Computed values

LAK on r2SCAN geometries run on low-density amorphous InGaZnO4 (5.53 g/cm³), O atom (bonded to 1 In and 2 Ga at 1.84 to 2.18 Å), sample 2, generated by quenching, no defect introduced (remark: such values missed their lab check; a learned potential made the glass) finished: NQCC C_Q for ¹⁷O = 4.49 MHz